Computed values

When PuGa₂ [P6/mmm] is calculated with MACE-MPA-0 (machine-learned potential) (remark: without LO-TO splitting), the highest-frequency Γ mode without LO–TO splitting is 185 cm^-1.